Calculated properties

Al2ScLaO6 (P4/mmm) by DFT (PBE) -> a-axis length 3.727 Å, cell length c 7.445 Å, density ρ 5.361 g/cm^3, average nearest-neighbour interatomic distance 1.998 Å